Computed values

Sr3SSe2 (space group #164)
functional: PBEsol
bulk elastic modulus: 48 GPa